| crystal | case | functional | remark | result |
|---|---|---|---|---|
| Si(111) with one H on each top Si atom | etch step (*Si)GeBr3 + Br(g) → *Si• + GeBr4(g) (Br• breaking the last Ge-Si back bond, from the Ge side), 1.15 nm² cell | rev-vdW-DF2//r2SCAN+rVV10 | not checked against measurements | desorption energy of the product molecule 0.39 eV |
| Si(001)-(2×1):Cl with a single P atom directly beneath the reaction site | reaction SiH4(g) + Cl* → H* + SiH3Cl(g) (exchange with a surface group; the two bonds swap partners) at a surface Si atom, 2.36 nm² cell | rev-vdW-DF2//r2SCAN+rVV10 | not checked against measurements; includes a rearrangement after desorption | desorption energy E_des (gaseous product) -0.20 eV |
| a-SiO₂ with a surface Si-CH₃ concentration of 4.1 × 10¹⁴ cm⁻² | etch step (*O)3Si(CH3) + HF(g) + HF(g) → (*O)2SiF(CH3) + *OH + HF(g) (HF breaking the Si-O back bond, with a second HF as the proton's relay), at the Si that starts bonded to O at 1.62, O at 1.64, O at 1.67 and C at 1.85 Å, whose 1.62 Å bond breaks, 1.45 nm² cell | HSE06-D3(BJ)//r2SCAN+rVV10 | not checked against measurements; a better way to the gas may need less; may include the release of crowding strain; one patch of a glass that a learned potential made; one site of one small amorphous model | desorption energy E_des of the volatile product 0.34 eV |
| Ru(0001) with 4.0 F per nm² on its terrace | etch step *RuF3 + *F → RuF4(g) (the Ru is an adatom, and takes F from the terrace), 1.01 nm² cell | RPBE//r2SCAN+rVV10 | not checked against measurements; a structure isn't fully relaxed; the open-shell product is less sure | desorption energy of the product molecule 2.30 eV; negative of the adsorption energy of the gaseous product in its most stable adsorbed form found 2.21 eV |
| W(110) with a terrace Cl coverage of 3.5 nm⁻² | etch step *WOCl2 + *Cl → WOCl3(g) (the W is an adatom, and takes Cl from the terrace), 1.13 nm² cell | r2SCAN+rVV10 | not checked against measurements; the open-shell product is less sure; the product is barely a minimum | desorption energy of the product molecule 5.18 eV |
| Si0.5Ge0.5(100)-(2×1), with one Cl on each dimer atom | etch step (*Ge)SiCl3 + *Ge-Cl → *Ge-*Ge + SiCl4(g), where the two that stay were already bonded before the step (SiCl4 leaving, with a neighbour's Cl; once the site has reacted with 2 HCl), at the Si that starts bonded to Cl at 2.03, Cl at 2.03, Cl at 2.04 and Ge at 2.43 Å, whose 2.43 Å bond breaks, 1.22 nm² cell | HSE06-D3(BJ)//r2SCAN+rVV10 with a ωB97M-V cluster correction | r2SCAN+rVV10 missed its lab check on desorption; a better way to the gas may need less; includes the strain of a crowded layer; may include the relief of strain in an etched pit; one random arrangement of the alloy | desorption energy E_des of the volatile product 0.61 eV |
| aminated monoclinic HfO₂(001) with bridging NH₂ and OH densities of 3.8 and 3.8 nm⁻² | etch step *Hf + *NH2 + HF(g) → *Hf-F + NH3(g) (HF turning NH2 into NH3), 1.06 nm² cell | ωB97M-V//r2SCAN+rVV10 | not checked against measurements; a better way to the gas may need less; the surface is metastable, as it has a lower form | desorption energy of the product molecule 1.26 eV |
| Mo(110) with a terrace F coverage of 0.9 nm⁻² | etch step *MoF5 + *F → MoF6(g) (the Mo is an adatom, and takes F from the terrace), 1.12 nm² cell | RPBE//r2SCAN+rVV10 | not checked against measurements | negative of the adsorption energy of the gaseous product in its most stable adsorbed form found 1.41 eV |
| Ta(110) with a terrace Cl coverage of 4.9 nm⁻² | etch step *TaCl3 + *Cl → TaCl4(g) (the Ta is an adatom, and takes Cl from the terrace), 1.23 nm² cell | RPBE//r2SCAN+rVV10 | not checked against measurements; the open-shell product is less sure; the product is barely a minimum | desorption energy of the product molecule 1.57 eV |
| (101̄4) MgCl₂ | ligand transfer Cl* + Hacac → acac* + HCl, which hands acac to a top Mg atom (originally bonded to 5 Cl), 1.56 nm² cell | rev-vdW-DF2//r2SCAN+rVV10 | not checked against measurements; includes a rearrangement after desorption | desorption energy of the product molecule -0.30 eV |
| Re(0001) with 3.8 F per nm² on its terrace | etch step *ReF5 + *F → ReF6(g) (the Re is an adatom, and takes F from the terrace), 1.05 nm² cell | r2SCAN+rVV10 | not checked against measurements; the open-shell product is less sure; the product is barely a minimum | desorption energy of the product molecule 2.32 eV |
| hydroxylated α-Al2O3(0001), with 15.3 bridging OH per nm² | reaction O-H* + CoCp2 → O-Co(C5H5)* + CpH (first ligand exchange), 1.37 nm² cell | rev-vdW-DF2//r2SCAN+rVV10 | not checked against measurements; includes a rearrangement after desorption; its electronic state is in doubt | desorption energy E_des (gaseous product) -0.28 eV |